Simulation summary

α-NaMnO2 (C2/m) by r2SCAN+U => energy of a vacancy of O in a face 4.20 eV